| compound | symmetry | method | atomic volume [Å³/atom] |
|---|---|---|---|
| Sr₃Cu₂Ag₄ | C2/m | DFT (r2SCAN) | 25.2 |
| NaYIn₂Br₆ | R3 | r²SCAN+rVV10 | 33.2 |
| Ta₃ZnN | Cmcm | DFT (r2SCAN) | 14.2 |
| Ni₁₄GaAs | P4/mmm | DFT (r2SCAN) | 10.8 |